Calculated properties

Crystal & Symmetry & System & Method & Result \\
\hline
CsBH4 (cesium borohydride) & - & (001) film, roughly 14 angstroms thick, using the ordered phase's crystallographic axes, outermost hydrogen atoms replaced by fluorine & HISS & IP 7.99 eV \\
Zn4MgCa2Ge3 & P-4m2 & - & r2SCAN meta-GGA & DOS near E_F (about ±0.4 eV) 0.196 states/eV per atom \\
CuNb3 & Pm-3n & - & rVV10 & DOS near E_F (about ±0.4 eV) 1.199 states/eV per atom \\
Zn3HgSSe3 & P1 & P(Se) (next to 4 Zn), 1 in every 12 substituted & DFT (PBEsol) & calculated largest energy gap near the Fermi level 0.578 eV; calculated electronic gap between occupied and empty levels 0.000 eV \\
Ni2PdCoFe4 & I4mm & - & DFT (PBEsol) & incompressibility 210 GPa \\
Al2Ga5P5As2 & Cm & neutral V(Ga) (site 5 of 5), 28-atom host supercell, chemical potentials taken from the elemental phases & r2SCAN meta-GGA & E_form 4.86 eV \\
SnInSb2 & R-3m & Ga(In), 1 in every 7 substituted & HSE06 hybrid DFT & DOS near E_F (about ±0.4 eV) 0.446 states/eV per atom \\
BaCa3Ge2 & Pmc21 & (010) surface, 9.0 Å film & DFT (PBEsol) & surface energy 0.69 J m⁻² \\